Computed values

## tetragonal BiOI (P4/nmm)
DFT-LDA results
remark: the highest of several in any direction
LO phonon at Γ: 490 cm⁻¹

## scheelite-type BaWO4 (I41/a)
r2SCANh results
remark: the highest of several in any direction
LO phonon at Γ: 916 cm⁻¹

## caesium silver bismuth bromide (Fm-3m, no. 225)
r2SCAN meta-GGA results
remark: the highest of several
LO phonon at Γ: 174 cm⁻¹

## portlandite (calcium dihydroxide)
r2SCAN+D4 results
remark: the highest of several in any direction
LO phonon at Γ: 3815 cm⁻¹

## NaNO2 (Imm2)
HSEsol results
remark: the highest of several in any direction
LO phonon at Γ: 1501 cm⁻¹

## orthorhombic potassium tetrathioantimonate
r2SCAN0 results
remark: the highest of several in any direction
LO phonon at Γ: 408 cm⁻¹

## ilmenite nickel titanium trioxide
DFT-LDA results
remark: the highest of several in any direction
LO phonon at Γ: 660 cm⁻¹

## zero-dimensional perovskite Cs4PbBr6 (R-3c)
BLYP results
remark: the highest of several in any direction
LO phonon at Γ: 112 cm⁻¹

## 3R-copper indium oxide
r2SCAN meta-GGA results
remark: the highest of several in any direction
LO phonon at Γ: 715 cm⁻¹

## RbClO3 (R3m)
HSE06+D3 results
remark: the highest of several in any direction
LO phonon at Γ: 1076 cm⁻¹

## rutile tin(IV) oxide
RPBE results
remark: the highest of several in any direction
LO phonon at Γ: 660 cm⁻¹

## alpha-KHF2 (I4/mcm)
r2SCAN+D3 results
remark: the highest of several in any direction
LO phonon at Γ: 1713 cm⁻¹

## potassium lead chloride (P2_1/c, no. 14)
r2SCAN0 results
remark: it relaxed far from the starting structure; the highest of several in any direction
LO phonon at Γ: 233 cm⁻¹

## tungsten tetrachloride oxide (I4, no. 79)
r2SCAN+D4 results
remark: the highest of several in any direction
LO phonon at Γ: 921 cm⁻¹

## 1T-zirconium disulphide (P-3m1, no. 164)
r2SCANh results
remark: the highest of several in any direction
LO phonon at Γ: 355 cm⁻¹

## GdFeO3 (Pnma)
r2SCAN+rVV10 results
remark: the highest of several in any direction; with HSE06's ε∞
LO phonon at Γ: 674 cm⁻¹